Computed values

r2SCAN predicts that Ca₇Ga₃N₂ in Cmmm has a ratio of absorption cross-section to particle volume for a small sphere suspended in water at wavelengths of 400 to 700 nm of 16 μm²/μm³ and a ratio of absorption cross-section to particle volume for a small sphere suspended in water at wavelengths of 700 to 1350 nm of 9.0 μm²/μm³.

r2SCAN gives DyMg₃ in Fm3̄m a ratio of absorption cross-section to particle volume for a small sphere suspended in water at wavelengths of 400 to 700 nm of 18 μm²/μm³ and a ratio of absorption cross-section to particle volume for a small sphere suspended in water at wavelengths of 700 to 1350 nm of 4.7 μm²/μm³.

r2SCAN predicts that Y₃MgAl₂ in P3̄m1 has a ratio of absorption cross-section to particle volume for a small sphere suspended in water at wavelengths of 400 to 700 nm of 13 μm²/μm³ and a ratio of absorption cross-section to particle volume for a small sphere suspended in water at wavelengths of 700 to 1350 nm of 3.3 μm²/μm³.

r2SCAN predicts that Sr₂Mg₃Rh₂ in C2/m has a ratio of absorption cross-section to particle volume for a small sphere suspended in water at wavelengths of 400 to 700 nm of 26 μm²/μm³ and a ratio of absorption cross-section to particle volume for a small sphere suspended in water at wavelengths of 700 to 1350 nm of 7.1 μm²/μm³.